Simulation summary

Task: estimate the transition-state theory with Eckart tunneling on r²SCAN-D4//ωB97X-D3(BJ) result for the formation of Si(CH$_{2}$)(CH$_{3}$)$_{3}$ and H$_{2}$O from Si(CH$_{3}$)$_{4}$ and OH via gas-phase abstraction.
Answer: log10 k at 100 °C (high-pressure limit, k in cm³ molecule⁻¹ s⁻¹) -9.3, log10 k at 200 °C (high-pressure limit, k in cm³ molecule⁻¹ s⁻¹) -9.5, log10 k at 300 °C (high-pressure limit, k in cm³ molecule⁻¹ s⁻¹) -9.7 and log10 k at 400 °C (high-pressure limit, k in cm³ molecule⁻¹ s⁻¹) -10.0